DFT results

Within r2SCAN+rVV10, glassy Zr0.7La0.16Si0.14O1.92 (remark: a learned potential made the glass) is found to have a density of 5.24 g/cm³.